| Crystal | System | Theory | Remark | Result |
|---|---|---|---|---|
| t-phase Hf<sub>0.5</sub>Zr<sub>0.5</sub>O<sub>2</sub> (space group P42/nmc) with 3.12 cation% Ge and 3.12 cation% Ce | stress-free, one quasi-random Hf15Zr15GeCeO64 cell | HSE06 | not checked against measurements | shortest axis of the pseudocubic unit cell 5.073 Å; median of the three pseudocubic lattice parameters 5.075 Å; maximum pseudocubic lattice parameter 5.207 Å |
| amorphous In-Ga-Zn oxide (In:Ga:Zn = 1:2:1) | 99 O atoms, defect-free, quenched sample 7 | r²SCAN | not checked against measurements; a learned potential made the glass | average initial-state O 1s binding energy shift of the 10 atoms coordinated by 2 In, 1 Ga and 1 Zn relative to the overall O average -0.02 eV; mean O 1s core-level binding-energy shift in the initial-state approximation for the 13 sites coordinated by 1 In and 2 Ga, referenced to the mean of all O sites -0.12 eV; average initial-state O 1s binding energy shift of the 5 atoms coordinated by 1 In, 2 Ga and 1 Zn relative to the overall O average 0.34 eV; average initial-state O 1s binding energy shift of the 14 atoms coordinated by 1 In, 1 Ga and 1 Zn relative to the overall O average -0.35 eV; average initial-state O 1s binding energy shift of the 3 atoms coordinated by 1 In, 1 Ga and 2 Zn relative to the overall O average 0.17 eV |
| (101) surface of α-cristobalite SiO<sub>2</sub> with 4.9 Q³ silanols per nm² | reaction Ga-O-H* + InMe3 → Ga-O-InMe2* + CH4 (next cycle's ligand exchange; following O-H* + GaMe3 → O-GaMe2* + CH4 and then O-GaMe2* + H2O → O-GaMe(OH)* + CH4 and then O-GaMe(OH)* + H2O → O-Ga(OH)2* + CH4; the grafted Ga is bonded to one O and one OH of the surface), 1.63 nm² cell | transition-state theory on r2SCAN+rVV10 | this method missed its lab check on barriers; the reference surface relaxed to a lower form; the starting fragment isn't quite the equation's | log10 of the first-order rate constant in s⁻¹ for barrier crossing from the adsorbed state at 100 °C 9.0; log10 of the first-order rate constant in s⁻¹ for barrier crossing from the adsorbed state at 200 °C 9.8; log10 of the first-order rate constant in s⁻¹ for barrier crossing from the adsorbed state at 300 °C 10.4; log10 of the first-order rate constant in s⁻¹ for barrier crossing from the adsorbed state at 400 °C 10.7 |
| amorphous GaZnO_x (Ga/Zn = 1/5) | Zn atom (bonded to 4 O at 1.94 to 2.01 Å) (the lower in coupling of 2 such), defect-free, quenched sample 5 | HSE06 on r2SCAN geometries | such values missed their lab check; a learned potential made the glass | ⁶⁷Zn quadrupole coupling constant (C_Q) 7.5 MHz |